Computed values

At the PBEsol level, Pb2SeTe (R-3m) (+2% biaxial strain in the (0001) plane) shows a strain component in the direction normal to (0001) of -2.227 %. According to PBEsol, TaNbC (P3m1) (-0.75% biaxial strain in the (0001) plane) has a strain component in the direction normal to (0001) of 0.436 %. According to PBEsol, molybdenum nitride (MoN) (P63/mmc) ((0001) in-plane biaxial strain of +0.8%) has a strain component in the direction normal to (0001) of -0.445 %. According to r2SCAN, Cd5ZnS3Se3 (P3m1) ((0001) in-plane biaxial strain of -1%) has a strain component in the direction normal to (0001) of 0.860 %. According to PBEsol, hafnium niobium molybdenum nitride (Hf2NbMoN4) (P-6m2) ((0001) in-plane biaxial strain of +1%) has a strain component in the direction normal to (0001) of -0.637 %. According to r2SCAN, niobium titanium tungsten nitride (Nb2Ti3W3N8) (P3m1) ((0001) in-plane biaxial strain of +1%) has a strain component in the direction normal to (0001) of -0.401 %. According to PBEsol, zinc manganese oxide (ZnMn3O7) (R-3) ((0001) in-plane biaxial strain of +2%) has a strain component in the direction normal to (0001) of -2.051 %. According to PBEsol, MnSbO3 (R3m) (-2% biaxial strain in the (0001) plane) has a strain component in the direction normal to (0001) of 1.503 %. At the LDA level, In3P2As (P3m1) ((0001) in-plane biaxial strain of +1.5%) shows a strain component in the direction normal to (0001) of -0.922 %. According to PBE, scandium aluminum oxide (ScAlO3) (R32) ((0001) in-plane biaxial strain of -1%) has a strain component in the direction normal to (0001) of 0.764 %. According to PBEsol, Ag5InAsO6 (P312) ((0001) in-plane biaxial strain of +1.5%) has a strain component in the direction normal to (0001) of -1.125 %. At the PBEsol level, Ge3Si3N8 (P-6) ((0001) in-plane biaxial strain of +2.4%) shows a strain component in the direction normal to (0001) of -0.918 %.